{"formula": "Hf3C2N", "sg": "P-3m1", "xc": "PET-OMAD-S (machine-learned potential)", "remark": "without LO-TO splitting", "highest zone-center phonon frequency [cm-1]": 647}